Calculated properties

gaseous Ir(MeCp)(CO)2, name: dicarbonyl(methylcyclopentadienyl)iridium by ωB97X-D3(BJ) -> zero-point energy 3.549 eV
zinc-blende aluminum monophosphide, yttrium substitutional on aluminum (Y_Al), neutral charge state by r2SCAN -> distance from Y to P (the 4 nearest P) 2.65 Å, stretching force constant between Y and P (the 4 nearest P) 7.5 eV/Å²
diffusion of the Al vacancy along the coincidence interface of Al3Sc(111) with Ti(0001), domain matching at 1:4 surface unit cells, 0° twist, Ti carrying strains of -1.6% and -1.6% by PBEsol (remark: the same calculation in r2SCAN missed its lab check; an idealized interface) -> segregation energy from the same defect in bulk Al3Sc (negative if bound) 0.28 eV
an O vacancy in a stack of amorphous HfO2 between TiN(001) electrodes, 4.3 Å from the electrode's outer plane at interface 2, in the amorphous HfO2, at a site bonded to 3 Hf, 8.6×10¹³ per cm² by HSE06 (remark: one site in one model) -> number of Bader electrons that the electrode gains from the defect 0.00, shortest distance across the vacancy, Hf-Hf 3.14 Å
α-quartz silicon(IV) oxide (space group P3221), silicon vacancy (V_Si), charge -1, spin 1/2, about C1 symmetry, nucleus: O with 1 O at 1.44 Å and 1 Si at 1.64 Å, 2.62 Å from the atom with the most spin by r²SCAN on HSE06 geometries (remark: this charge is never the stable one; in a test radical the isotropic part was over 25% off the all-electron value) -> isotropic ¹⁷O hyperfine coupling a -29.7 MHz, axial ¹⁷O hyperfine coupling b (A∥ = a + 2b) -15.7 MHz
SiCl4-adsorbed hydroxylated wurtzite ZnO(0001) slab with 5.6 bridging OH/nm², coverage 0.92 × 10¹⁴ cm⁻², molecular state by RPBE-D3//r²SCAN+rVV10 (remark: not checked against measurements; the slab has an unscreened polarization field; at best metastable, as a reacted form is lower in r2SCAN+rVV10; a bond of the surface opens) -> adsorption energy (negative if bound) -1.57 eV
shorted thin-film capacitor of wurtzite-structured GaN(0001) with O-terminated RuO2(101) as top and bottom electrodes, rutile RuO2 strained onto a monodomain film 8 cation planes thick by LDA on r²SCAN+rVV10 geometries (remark: not checked against measurements; the electrode is strained by up to 5.2%; an electrode reconstructed; an interface reacted) -> out-of-plane electric field in the film (negative if it opposes the polarization) -4.0 MV/cm
the gas-phase ion-pair formation e⁻ + MoCp2F → MoCpF⁺ + Cp⁻ + e⁻ by B2GP-PLYP-D3(BJ)//ωB97X-D3(BJ) (remark: not checked against measurements) -> thermochemical threshold energy at 0 K 8.41 eV
tetragonal CoIn3 (space group P42/mnm), crystal structure from r2SCAN by PBEsol -> ballistic conductance per area (across the (001) plane) 0.206 ×10¹⁵ S/m², ballistic conductance per area (across the (100) plane) 0.176 ×10¹⁵ S/m², ballistic conductance per area (across the (110) plane) 0.167 ×10¹⁵ S/m², ballistic conductance per area (across the (101) plane) 0.184 ×10¹⁵ S/m², ballistic conductance per area (across the (111) plane) 0.181 ×10¹⁵ S/m²
β-Si3N4(0001) with 6.0 × 10¹⁴ cm⁻² OH and 6.0 × 10¹⁴ cm⁻² NH, reaction N-H* + HfCl4 → N-HfCl3* + HCl, surface cell area 1.50 nm² by r²SCAN+rVV10 (remark: this method missed its lab check on barriers; a higher saddle may lie on the way; a lower path may exist; other bonds change too; the slab has a lower form) -> transition-state energy (relative to the separated reactants) 1.10 eV
hydroxyl-terminated α-Al2O3(0001) (15.3 μ-OH/nm²), band of the bend of OH bonded to two Al (the highest in wavenumber of 3 such; one mode per cell) at the reacting site before the step O-H* + SiCl4 → O-SiCl3* + HCl, 1.4 nm² surface cell by PBEsol (remark: not checked against measurements; rough, from few k-points) -> infrared intensity (per cell, summed over both in-plane directions) 37 km/mol
additional H atom in a-Ti60Ni40, in one cell, at the highest saddle of the easiest endless path, with nearby atoms Ni 1.62, Ti 1.91, Ti 1.95, Ti 2.05 Å away, without zero-point energy by r2SCAN (remark: this method missed its lab check on diffusion barriers; for H in metallic glasses such barriers are mostly above the measured ones; a learned potential made the glass) -> activation energy of permeation (per atom, from H2 gas) -0.23 eV, activation energy of diffusion 0.60 eV
freestanding (001)-oriented HfO2 thin film 6 cation layers thick, cut from the ferroelectric orthorhombic Pca2_1 phase, polar axis along c, 1×2 supercell (52 Å²) with 2 OH⁻ adsorbed on the positive surface and 2 H⁺ on the negative surface, 2 Sc substituting for Hf and 1 oxygen vacancy, dopants in the outermost cation layer of the negative polar surface by LDA on r²SCAN+rVV10 geometries (remark: not checked against measurements; sensitive to the arrangement of H) -> change on doping in the vacuum-level step (polarization's positive face minus polarization's negative face) 0.00 eV
alpha-zirconium diantimonide, r²SCAN geometry, c < a < b setting by PBEsol -> mean Fermi velocity 3.89 ×10⁵ m/s
thermal ALD of ruthenium films on Ru(10-11) from the trimethylenemethane complex Ru(tmm)(CO)3 with NH3 as the second reactant, doses: 10 Pa for 2 s then 100 Pa for 10 s, with 5 s purges, tmm: trimethylenemethane by a mean-field microkinetic model on rev-vdW-DF2 (worse than guessing on published processes) (remark: this model missed its lab check; the model has no sink for the precursor's carbon, so any that stays limits growth; no growth of Ru, with solid C favoured; that may be false, as this functional puts deposition too far uphill) -> net Ru growth per cycle (100 °C) 0.00 atoms/nm², net Ru growth per cycle (200 °C) 0.00 atoms/nm², net Ru growth per cycle (300 °C) 0.00 atoms/nm²
MgO (space group Fm-3m), interstitial Ar by DD-RSH-CAM (remark: the carriers may be the host's own; a lower state may be missing; a charge may not be stable; the host's gap may be too wide; the guest may have taken a host atom's site; this method missed its lab check) -> transition level above valence band (+3/+2) 1.10 eV, transition level below conduction band (+3/+2) 7.43 eV